DFT results

Formula  System  Functional  Remark  Equilibrium defect charge at EF − EV = 0, referenced to the 4H-SiC valence band [e]  Lowest-formation-energy charge state at the 4H-SiC conduction band minimum [e]
a Si vacancy with N in place of C beside it near the interface of SiO2 on the polar faces of 4H-SiC  3.2 Å into the 4H-SiC from interface 1, the Si face, (0001), of 4H-SiC against SiO2  HISS  one site in one model; shallow levels aren't counted; the defect moves or rebonds away from this site; its rebonding leaves an atom further out short of a bond; a broken-symmetry spin state  3  -3